Formula  Symmetry  Functional  Result
BrILu2O2  Pmm2  rev-vdW-DF2  ρ_calc 6.72 g cm⁻³; energy relative to competing phases 48 meV/atom
CoCsH5Rb  Ama2  r²SCAN  ρ_calc 3.39 g cm⁻³; E_coh 2.42 eV per atom